DFT results

rev-vdW-DF2//r²SCAN+rVV10 gives the reaction 1/2 O2(g) → O(surface) on Ge(100)-(2×1), with one Cl on each dimer atom, after adsorbing 0.8 O per nm² (1.28 nm² cell) (remark: r2SCAN+rVV10 missed its lab check on metals; a rebuilt layer, which a real surface needn't reach) a mean ΔE_rxn from zero up to this coverage of -2.39 eV.

HSE06//r²SCAN+rVV10 gives the reaction 1/2 I2(g) → I(surface) on initially clean Si(100)-p(2×2) with buckled dimers after adsorption of 1.7 I atoms per nm² (1.18 nm² cell) (remark: r2SCAN+rVV10 missed its lab check on metals) a mean ΔE_rxn from zero up to this coverage of -1.84 eV.

RPBE//r²SCAN+rVV10 predicts that the reaction 1/2 S2(g) → S(surface) on initially bare Cu(100), after adsorbing 1.0 S per nm² (1.01 nm² cell) (remark: r2SCAN+rVV10 missed its lab check) has a mean ΔE_rxn from zero up to this coverage of -1.97 eV.

rev-vdW-DF2//r²SCAN+rVV10 predicts that the reaction 1/2 F2(g) → F(surface) on initially bare ZrN(100), after adsorbing 4.8 F per nm² (0.84 nm² cell) (remark: not checked against measurements) has a mean ΔE_rxn from zero up to this coverage of -4.81 eV and an interval-averaged reaction energy (coverage from 2.4/nm² to the current coverage) of -4.73 eV.

RPBE//r²SCAN+rVV10 predicts that the reaction OH(surface) + 1/2 Br2(g) → Br(surface) + 1/2 O2(g) + 1/2 H2(g) on rearranged form of hydroxylated tetragonal SrTiO3(001), SrO-ended, with OH that bridge two Sr and lattice OH, after replacing 5.0 OH per nm² by Br (1.21 nm² cell) (remark: not checked against measurements; a rebuilt layer, which a real surface needn't reach) has a mean ΔE_rxn from zero up to this coverage of 1.04 eV.

RPBE//r²SCAN+rVV10 predicts that the reaction 1/2 F2(g) → F(surface) on Ir(111)-(2×2)-O (0.25 ML O in fcc hollows) with 23.6 F per nm² adsorbed (1.02 nm² cell) (remark: r2SCAN+rVV10 missed its lab check; a rebuilt layer, which a real surface needn't reach) has a mean ΔE_rxn from zero up to this coverage of -1.66 eV and an interval-averaged reaction energy (coverage from 15.7/nm² to the current coverage) of -1.49 eV.

HSE06//r²SCAN+rVV10 gives the reaction I(g) → I(surface) on hexagonal 4H-SiC(11-20), initially bare, with I adsorbed at 7.5 per nm² (1.07 nm² cell) (remark: r2SCAN+rVV10 missed its lab check on metals) a mean ΔE_rxn from zero up to this coverage of -1.89 eV.

r²SCAN+rVV10 predicts that the reaction 1/2 S2(g) → S(surface) on S-covered Ru(10-10) at a coverage of 4.4 S atoms/nm², starting from the clean surface (0.92 nm² cell) (remark: this method missed its lab check; r2SCAN+rVV10's magnetism here may be an artefact) has a mean ΔE_rxn from zero up to this coverage of -3.73 eV and an interval-averaged reaction energy (coverage from 2.2/nm² to the current coverage) of -3.70 eV.

rev-vdW-DF2//r²SCAN+rVV10 gives the reaction 1/2 Cl2(g) → Cl(surface) on initially bare Rh(111), after adsorbing 1.3 Cl per nm² (0.75 nm² cell) (remark: r2SCAN+rVV10 missed its lab check; its electronic state is in doubt; r2SCAN+rVV10's magnetism here may be an artefact) a mean ΔE_rxn from zero up to this coverage of -2.18 eV.

HSE06//r²SCAN+rVV10 gives the reaction HF(g) → HF(surface, split or whole) on fluorinated monoclinic-phase HfO2(-111) in a rearranged configuration with surface fluorine, at an adsorbed HF loading of 0.8/nm² (1.31 nm² cell) (remark: not checked against measurements; a rebuilt layer, which a real surface needn't reach) a mean ΔE_rxn from zero up to this coverage of -0.90 eV.

r²SCAN+rVV10 predicts that the reaction I(g) → I(surface) on (111) surface of CoSi2, terminated by a Si-Co-Si trilayer and initially bare, after adsorbing 3.6 I per square nanometre (1.10 nm² cell) (remark: not checked against measurements) has a mean ΔE_rxn from zero up to this coverage of -2.71 eV.

rev-vdW-DF2//r²SCAN+rVV10 gives the reaction OH(surface) + 1/2 Br2(g) → Br(surface) + 1/2 O2(g) + 1/2 H2(g) on hydroxylated bixbyite Y2O3(111), with 3.1 bridging OH per nm², after replacing 2.1 OH per nm² by Br (1.94 nm² cell) (remark: not checked against measurements) a mean ΔE_rxn from zero up to this coverage of 1.09 eV.

r²SCAN+rVV10 gives the reaction 1/2 O2(g) → O(surface) on initially bare Pd(111), after adsorbing 7.6 O per nm² (0.79 nm² cell) (remark: this method missed its lab check; a rebuilt layer, which a real surface needn't reach; its electronic state is in doubt; r2SCAN+rVV10's magnetism here may be an artefact) a mean ΔE_rxn from zero up to this coverage of -1.11 eV and an interval-averaged reaction energy (coverage from 5.1/nm² to the current coverage) of -0.70 eV.

HSE06//r²SCAN+rVV10 predicts that the reaction Cl(g) → Cl(surface) on initially clean In0.5Ga0.5As(110) after adsorption of 5.5 Cl atoms per nm² (1.46 nm² cell) (remark: r2SCAN+rVV10 missed its lab check on metals; a rebuilt layer, which a real surface needn't reach; the alloy is an ordered stand-in) has a mean ΔE_rxn from zero up to this coverage of -3.03 eV.

r²SCAN+rVV10 gives the reaction 1/2 S2(g) → S(surface) on initially clean TiN(100) after adsorption of 1.4 S atoms per nm² (0.71 nm² cell) (remark: not checked against measurements; a rebuilt layer, which a real surface needn't reach) a mean ΔE_rxn from zero up to this coverage of -1.77 eV.

rev-vdW-DF2//r²SCAN+rVV10 gives the reaction O(surface) + 2 HF(g) → 2 F(surface) + H2O(g) on (001) surface of monoclinic WO3, bare at first, after ligand exchange of 5.5 O per nm² at a ratio of 2 F per O (1.08 nm² cell) (remark: not checked against measurements; a rebuilt layer, which a real surface needn't reach) a mean ΔE_rxn from zero up to this coverage of -0.56 eV and an interval-averaged reaction energy (coverage from 3.7/nm² to the current coverage) of -0.18 eV.